First-principles data

CaNb2Ir2 (I4/mmm) was studied in r²SCAN, where its lattice constant a equals 4.458 Å and its lattice constant c equals 10.36 Å.
Within r²SCAN, ZrPdAs (P63/mmc) is found to have a lattice constant a of 4.173 Å and a lattice constant c of 14.29 Å.
Within GGA-PBEsol, a (10-10) film of Ti2NiAl3 (about 9 Å thick (on the ordered crystal's own axes)) is found to have a lattice constant a of 5.100 Å, a lattice constant b of 7.761 Å, a mean distance to the nearest neighbour of 2.565 Å and a height between the outermost atoms of 7.603 Å.
A S-for-As substitution (S_As) (site 1 of 3) in Ga7BAs4Sb4 (Amm2) (on 1 of 8 sublattice sites) was studied in r²SCAN, where its lattice constant a equals 4.115 Å, its lattice constant b equals 8.213 Å, its lattice constant c equals 23.10 Å, its mean distance from the doped site to its 4 nearest neighbours equals 2.497 Å and its change in volume per atom equals 0.426 %.
Within HSE, a Te-for-S substitution (Te_S) (site 3 of 3) in wurtz-stannite AgCd2GaS4 (on 1 of 16 sublattice sites) is found to have a lattice constant a of 8.264 Å, a lattice constant b of 7.000 Å, a lattice constant c of 6.686 Å, a mean distance from the doped site to its 4 nearest neighbours of 2.733 Å and a change in volume per atom of 2.117 %.
Ir substituting for Ru in SrRuO3 (I4/mcm) (1 in 8) was studied in r²SCAN, where its lattice constant a equals 5.520 Å, its lattice constant c equals 7.974 Å, its mean distance from the doped site to its 6 nearest neighbours equals 2.007 Å and its change in volume per atom equals 0.167 %.
Within r²SCAN, a Ni-for-Cu substitution (Ni_Cu) in YbPdCu4 (F-43m) (on 1 of 16 sublattice sites) is found to have a lattice constant a of 6.976 Å, a mean distance from the doped site to its 6 nearest neighbours of 2.455 Å and a change in volume per atom of -0.595 %.
Within HSE, a S-for-Br substitution (S_Br) in CsScCdBr6 (P312) (on 1 of 18 sublattice sites) is found to have a lattice constant a of 7.082 Å, a lattice constant c of 8.204 Å, a mean distance from the doped site to its 2 nearest neighbours of 2.579 Å and a change in volume per atom of -0.437 %.